orthorhombic LiMg6Ga in #38
functional: r²SCAN
volume: 20.9 Å³/atom

tetragonal Ag2BeSnS4 in #121
functional: HSE06 with spin-orbit coupling where it matters, averaged at 300 K, over all directions
mean hole mass in HSE06: 0.93 mₑ

SrPt4Bi12 in Im-3
functional: r²SCAN+rVV10
computed band gap: 0.00 eV

AgGe3Te4 in Pm, (20-1) surface
functional: r²SCAN
surface energy: 0.30 J/m2